First-principles data

* aqueous-phase complexation reaction Ti(OH)4(H2O)2 + C5H9NO4 ⇌ Ti(C5H7NO4)(OH)2(H2O) + 3 H2O, ligand, in any protonation state: L-glutamate: ωB97M-V/SMD//B3LYP-D4 with 12 explicit outer waters (remark: not checked against measurements, and ωB97M-V/SMD's mean absolute error on binding constants is 1.8 log units) base-10 logarithm of the equilibrium constant at 25 °C 3.7, Δ_rG° at 25 °C -21.1 kJ mol⁻¹